{"formula": "SiGe9", "sg": "I-4m2", "case": "+0.8% uniaxial strain along [110]", "xc": "r2SCAN meta-GGA", "lowest zone-center optical phonon frequency (negative if imaginary) [cm⁻¹]": 66.57}